Computed values

Cl_{i} in gallium(III) antimonide-I was studied in r²SCAN+rVV10, where its distance from the Cl atom to its nearest neighbour, Ga (charge +1) equals 2.29 Å.